| crystal | case | theory | remark | change in the cell's dipole moment on adsorption (positive if its positive end points outward) [e Å] | ZPE correction to the adsorption energy [eV] | adsorption entropy from harmonic vibrational frequencies at 250 °C and 1 bar [J/(mol K)] |
|---|---|---|---|---|---|---|
| amorphous HfO₂ with 6.7 OH per 100 Å² of surface | H2O adsorbed on a full inhibitor layer of isopropanol (bound by iPrOH + OH* → C3H7O* + H2O; 5.0 per nm²), 1.19 nm² of surface per supercell | r²SCAN+rVV10 | one patch of a glass that a learned potential made | -0.05 | 0.12 | -155 |